Simulation summary

Compound	Space group	Case	Functional	Remark	Energy of substitution [eV]
Cu	Fm-3m, #225	substitutional Co impurity (Co_Cu), 1 of 27 replaced	DFT-PBE	-	0.62
cinnabar-phase CdTe	-	Te-site Sb (Sb_Te), 1 of 12 replaced	DFT-PBE	doubtful	1.27
anatase HfO2	I4_1/amd, #141	Hf-site Nb (Nb_Hf), -0.5% biaxial strain in the (001) plane, 1/10 doping	MACE-MPA-0+D3(BJ) (machine-learned potential)	-	3.42
ordered Ge0.125Si0.875	Amm2, #38	Ge-site Bi (Bi_Ge), 1 of 4 replaced	DFT (LDA)	doubtful: it includes the strain energy of another functional's geometry	1.43
CuAl2	P-3m1, #164	Cu-site Pd (Pd_Cu), 1 of 9 replaced	DFT (r2SCAN)	-	-1.44
ordered GeS0.5Te0.5	Cm, #8	Ge-site C (C_Ge) (site 4 of 4), 1 of 16 replaced	DFT-PBE	doubtful: it includes the strain energy of another functional's geometry	4.21
GaInO3	R32, #155	In-site Zn (Zn_In), 1 of 8 replaced	PET-OMat-S+D3(BJ) (machine-learned potential)	-	1.47
Mn2SrAs2	P-3m1, #164	As-site Al (Al_As), 1 of 12 replaced	DFT (r2SCAN)	not the ground state; doubtful: it includes the strain energy of another functional's geometry	2.24
In6N5P	P3m1, #156	In-site Sn (Sn_In) (site 2 of 6), 1 of 24 replaced	DFT (r2SCAN)	doubtful	0.66
CuPt-ordered In0.5Ga0.5Sb	-	In-site Sn (Sn_In), 1 of 7 replaced	DFT (r2SCAN)	doubtful	0.62
InSb	P3m1, #156	In-site Ge (Ge_In), 1 of 18 replaced	r2SCAN+D3(BJ)	doubtful: it includes the strain energy of another functional's geometry	1.17
ordered Nb3Al0.5Ga0.5	Pm-3, #200	Ga-site Pb (Pb_Ga), 1 of 4 replaced	DFT-PBEsol	-	1.14
IrPdGe	P4/nmm	Ga substituting for Ge, 1 in 8	PET-OMat-S (machine-learned potential)	-	0.22
InNbTiC	P-6m2, #187	In-site Pb (Pb_In) (next to 6 In and 6 Nb), 1 of 8 replaced	SevenNet-0 (machine-learned potential)	-	0.68
Bi2MnTe4	-	Mn-site Al (Al_Mn) in a sheet, 1 of 4 replaced	DFT (LDA)	doubtful: it includes the strain energy of another functional's geometry	-1.20
δ-Al3Pd2	P-3m1, #164	Pd-site Ni (Ni_Pd), 1 of 12 replaced	SevenNet-l3i5 (machine-learned potential)	-	0.52
Nb5TaZr2N5	Pmm2, #25	Nb-site Sb (Sb_Nb) (site 4 of 5), 1 of 10 replaced	r2SCAN+SOC	doubtful: it includes the strain energy of another functional's geometry	4.33
SnZnCu2S4	I-4, #82	Sn-site Ga (Ga_Sn), 1 of 4 replaced	PET-OMat-S (machine-learned potential)	-	-0.79
TaTiSi2	Immm, #71	Ti-site Hf (Hf_Ti), 1 of 8 replaced	DFT (LDA)	doubtful: it includes the strain energy of another functional's geometry	0.29
rhombohedral Sb	-	substitutional Si impurity (Si_Sb), +1.5% biaxial strain in the (0001) plane, 1/32 doping	PET-OMAD-S (machine-learned potential)	-	0.79
ordered Zr0.5Ti0.5H2	C2/m, #12	Zr-site W (W_Zr), 1 of 4 replaced	DFT-PBEsol	-	2.39
zincblende GaAs	F-43m, #216	Ga-site Si (Si_Ga), 1 of 16 replaced	RPBE	doubtful: it includes the strain energy of another functional's geometry	1.47
SnGe2	P3m1, #156	Ge-site B (B_Ge) (next to 4 Ge), 1 of 16 replaced	PET-OMAD-S (machine-learned potential)	-	1.31
ordered Ta0.25Nb0.75N	P-6m2, #187	Ta-site W (W_Ta), 1 of 4 replaced	rev-vdW-DF2	-	1.53
Ge3Si	P-6m2	In substituting for Si, 1 in 8	DFT (r2SCAN)	-	0.76
H4MgZnO4	C2/m	Cu substituting for Mg, 1 in 4	PET-OMat-S+D3(BJ) (machine-learned potential)	-	5.37
Al4C3	C2/m, #12	Al-site Pb (Pb_Al) (site 1 of 2), +1.2% biaxial strain in the (11-20) plane, 1/16 doping	PBE+D3	doubtful: it includes the strain energy of another functional's geometry	5.47
YLa3As4	I4/mmm, #139	Y-site Sc (Sc_Y), 1 of 4 replaced	DFT-PBE	-	0.90
Rh3MoZr2	R-3m, #166	Zr-site Hf (Hf_Zr), in-plane biaxial strain of -1.5%, (0001) orientation (pseudocubic {111}), 1-in-8 substitution	PET-OMat-S (machine-learned potential)	-	-0.04
ordered Si0.5Ge0.25Sn0.25	P-4m2, #115	Sn-site Bi (Bi_Sn), +0.75% biaxial strain in the (001) plane, 1/8 doping	DFT-PBE	doubtful	1.04
Sb4SSe3I4	Pm	Cl substituting for Se (site 2 of 3), 1 in 6	SevenNet-l3i5+D3(BJ) (machine-learned potential)	-	-0.48
Ga3AlAs4	Pm	Si substituting for Ga (site 1 of 3), 1 in 12	DFT-PBEsol	-	1.31